## β-gallium oxide, W_Ga defect, charge +2, spin 1/2, on the Ga site with 6 O at a mean 2.00 Å, about Cs symmetry, nucleus: Ga with 4 O at 1.82 to 1.89 Å, 3.38 Å from the atom with the most spin, mean of 2 alike
DD-PBE0 on HSE06 geometries results
e²qQ/h for ⁶⁹Ga: 25.3 MHz
local spin population from Voronoi analysis: 0.007 electrons

## alpha-gallium nitride, Fᵢ-Fᵢ complex, charge -1, spin 1/2, about Cs symmetry, nucleus: Ga with 4 N at 1.96 to 1.97 Å, 1.96 Å from the atom with the most spin
DD-PBE0 on HSE06 geometries results
e²qQ/h for ⁶⁹Ga: 20.1 MHz
local spin population from Voronoi analysis: -0.005 electrons

## InGaZnO4 (P2/m), Sn on Ga's site next to interstitial O, Ga and Zn ordered in rows, charge 0, spin 1/2, about C1 symmetry, nucleus: Ga with 5 O at 1.84 to 2.06 Å, 1.84 Å from the atom with the most spin
PBEsol on HSE06 geometries results
remark: this charge is never the stable one
e²qQ/h for ⁶⁹Ga: 12.0 MHz
local spin population from Voronoi analysis: 0.001 electrons